DFT results

Calculations on hexagonal LiO(10-10) with a cubic TiN(100) overlayer with r2SCAN+rVV10 yield a shortest distance across the interface of 1.75 Å and a potential step due to the interface dipole of 0.197 eV.

With r2SCAN+rVV10, we obtain for rhombohedral AlF3(01-12) with a hexagonal Zr(10-10) overlayer a shortest distance across the interface of 2.12 Å and a potential step due to the interface dipole of -0.982 eV.

With r2SCAN+rVV10, we obtain for orthorhombic NiFe2O4(011) [spinel (111)] with a rhombohedral CaPtF6(01-12) overlayer a shortest distance across the interface of 2.04 Å.

With r2SCAN+rVV10, we obtain for tetragonal BaS3(100) with a face-centered cubic Au(100) overlayer a shortest distance across the interface of 2.42 Å and a potential step due to the interface dipole of 0.898 eV.

With r2SCAN+rVV10, we obtain for cubic TlBr(100) with a monoclinic ZrTe3(001) overlayer a shortest distance across the interface of 3.65 Å and a potential step due to the interface dipole of 0.0798 eV.

Calculations on cubic antiperovskite Ca3PN(110) with a monoclinic CuAl(001) overlayer with r2SCAN+rVV10 yield a shortest distance across the interface of 1.93 Å and a potential step due to the interface dipole of 2.53 eV.

With r2SCAN+rVV10, we obtain for tetragonal PbTiO3(100) with a monoclinic Ni3Sn4(001) overlayer a shortest distance across the interface of 1.95 Å and a potential step due to the interface dipole of 0.673 eV.

Calculations on cubic Si(111) with an orthorhombic P(010) overlayer with r2SCAN+rVV10 yield a shortest distance across the interface of 2.27 Å.